rhombohedral GaAl3O6 (R3, rhombohedral), neutral v(Ga), cell size N_atoms = 40 by PBEsol+D3 -> net spin moment of the cell 3 μB, largest spin moment on one atom 0.435 μB
hexagonal Cu2Cd5 (P63/mmc, hexagonal), neutral v(Cu) (12-fold site), cell size N_atoms = 28 by GGA-PBE -> mean outward shift of the defect site's first shell of neighbours -0.006 Å, largest shift of a host atom 0.245 Å
hexagonal NaCuAs (P63/mmc, hexagonal) by GGA-PBE -> lattice constant a 4.056 Å, lattice constant c 8.937 Å
Ru2Cu3Al5 (P4/mmm), Zn substituting for Al (next to 6 Al and 8 Ru), 1 in 20 by r²SCAN (remark: doubtful) -> substitution energy 1.6 eV
tetragonal CdZnTe2 (P-4m2, tetragonal) by GGA-PBEsol -> lattice constant a 4.414 Å, lattice constant c 6.303 Å
carbon, B(C) in a sheet, 1-in-32 replacement by PW91 (remark: doubtful: the moment doesn't fit the electron count, so bands are partly filled on this k-mesh) -> net spin moment of the cell 0.555 μB, largest spin moment on one atom 0.016 μB
orthorhombic AgInBi(010) surface (Imm2, orthorhombic), 10.6 Å thick by AM05 (remark: doubtful: it includes the strain energy of another functional's geometry) -> surface energy 0.6 J/m2
ScGeSbTe4 (R3m) by rVV10 (remark: doubtful) -> density of states within about 0.4 eV of the Fermi level 0.115 states/eV per atom
triclinic SiGeO4 (P1, triclinic) by MACE-MPA-0 (machine-learned potential) -> volume 19 Å³/atom
monoclinic zinc tin trioxide(001) surface (C2/m, monoclinic), 11.8 Å thick by PBE+U -> electron affinity 6.0 eV
trigonal MgZnCd4O6 (P3m1, trigonal) by MACE-MPA-0 (machine-learned potential) -> volume 15 Å³/atom
rhombohedral ScZnInO4 (R3m, rhombohedral), Li(Zn), Li doping level: 14.3% by WC (remark: doubtful) -> net spin moment of the cell 0.154 μB, largest spin moment on one atom 0.014 μB
InAl3As4 (P-43m) by PET-OMat-S (machine-learned potential) -> volume 25 Å³/atom
CdHgZn2S4 (P3m1), (11-20) surface, 10.0 Å film by vdW-DF-cx (remark: doubtful: it includes the strain energy of another functional's geometry) -> surface energy 0.5 J/m2
tetragonal BaSrTa2N2O4 (I-42m, tetragonal) by MACE-MPA-0 (machine-learned potential) (remark: doubtful: the cell and its end members may not have kept one structure) -> energy of mixing from SrTaNO2 and BaTaNO2 in the I4/mcm structure 13.01 meV/atom
W2MoSi6, slab model of the (001) surface, ~10 Å thick ({100} of the parent tetragonal lattice), outermost W replaced by Nb by GGA-PBE -> mean distance to the nearest neighbour 2.595 Å, height between the outermost atoms 8.087 Å, distance from a replaced site to the nearest atom of the rest of the film 2.629 Å
thortveitite (Sc2Si2O7) (C2/m), (110) surface, 15.2 Å film by GGA-PBEsol -> electron affinity 3.1 eV
SrZrNb2O8 (C2) by GGA-PBE -> formation energy -3.0 eV/atom
monoclinic Pt2GeSi(010) surface (P21/m, monoclinic), 3.7 Å thick by rSCAN -> density of states within about 0.2 eV of the Fermi level 0.559 states/eV per atom
rhombohedral TiTaC2(11-20) surface (R-3m, rhombohedral), 7.7 Å thick by GGA-PBEsol -> work function 4.0 eV
CsRbPtCl6 (F-43m) by PET-OMat-S (machine-learned potential) -> volume 31 Å³/atom
rhombohedral SnPbGe2(11-20) surface (R3m, rhombohedral), 8.9 Å thick by DFT-LDA -> work function 4.4 eV
Zr2AlN MAX phase, Sn(Al), 1-in-8 replacement by GGA-PBE -> substitution energy -0.3 eV
hexagonal WVO4 (P-6m2, hexagonal) by DFT-LDA -> density of states within about 0.4 eV of the Fermi level 0.294 states/eV per atom, spin polarisation near the Fermi level -21.84 %, largest spin moment on one atom 0.479 μB
orthorhombic TiZr(100) surface (Pmmn, orthorhombic), 7.6 Å thick by GGA-PBEsol -> density of states within about 0.2 eV of the Fermi level 1.332 states/eV per atom
Ba4Sr (I4/m), (100) surface, 10.8 Å film by r²SCAN (remark: doubtful: it includes the strain energy of another functional's geometry) -> surface energy 0.4 J/m2
PbSn3O4, isolated sheet by revPBE+D3 (remark: doubtful) -> ionization potential 4.3 eV
orthorhombic TiGeSi(100) surface (Fdd2, orthorhombic), 3.7 Å thick by DFT-LDA -> density of states within about 0.4 eV of the Fermi level 0.746 states/eV per atom
antifluorite dilithium oxide(111) surface, 10.6 Å thick by r²SCAN (remark: doubtful: it includes the strain energy of another functional's geometry) -> surface energy 0.6 J/m2
C14 ZrMn2 (P63/mmc, hexagonal) by GGA-PBEsol -> lattice constant a 4.857 Å, lattice constant c 8.094 Å, density 8.079 g/cm³, mean distance to the nearest neighbour 2.555 Å, mean distance from Zr to its 16 nearest neighbours 2.897 Å [measured: a = 5.04, c = 8.24 Å (C14)]
SnGeSi8C10 (Pm) by GGA-PBEsol (remark: doubtful) -> electron effective mass 0.37 m_e
orthorhombic Cs2Rb2Cl3Br (Pmm2, orthorhombic), neutral Rb(i), +0.8% equibiaxial strain parallel to (100) ({110} of the underlying tetragonal lattice), 32-atom simulation cell, pure elements as reservoirs by PBE+D3 (remark: doubtful: it includes the strain energy of another functional's geometry) -> formation energy 2.8 eV